formula  symmetry  system  method  surface energy [J/m²]
Ta$_4$Si$_3$  I-43d  (110)-oriented surface  r2SCAN  2.01